With r2SCAN, we obtain for K₃Ag₃BiP (R3m, #160) a density of 4.811 g/cm³, a mean distance to the nearest neighbour of 2.909 Å, a lattice constant a of 6.082 Å, a lattice constant c of 22.01 Å, a mean distance from Bi to its 3 nearest neighbours of 2.792 Å and a mean distance from P to its 3 nearest neighbours of 2.466 Å.